DFT results

With GGA-PBEsol, we obtain for hexagonal GaTi4SiN2 in P-6m2 (remark: without LO-TO splitting) a highest optical phonon frequency at Γ of 613 cm^-1.
With r2SCAN+D3(BJ), we obtain for Bi2STeCl2 in P3m1 (-1% uniaxial strain along [0001]) (remark: without LO-TO splitting) a highest optical phonon frequency at Γ of 249 cm^-1.
Calculations on cubic AgCaSrSb in F-43m with AM05 (remark: without LO-TO splitting) yield a highest optical phonon frequency at Γ of 149 cm^-1.
Calculations on ScGe2GaSeS4 in Cm with r²SCAN (remark: without LO-TO splitting) yield a highest optical phonon frequency at Γ of 307 cm^-1.
Calculations on tetragonal Pd2InAu2Sb in P-4m2 with GGA-PBEsol (remark: without LO-TO splitting) yield a highest optical phonon frequency at Γ of 181 cm^-1.
Calculations on cubic InIrFeHf in F-43m with HSE (remark: without LO-TO splitting) yield a highest optical phonon frequency at Γ of 231 cm^-1.
Calculations on tetragonal GaAgI4 in I-4 with GGA-PBEsol (remark: without LO-TO splitting) yield a highest optical phonon frequency at Γ of 213 cm^-1.
Calculations on cubic Ga2MgSe4 in Fd-3m with MACE-MPA-0 (machine-learned potential) (remark: without LO-TO splitting) yield a highest optical phonon frequency at Γ of 259 cm^-1.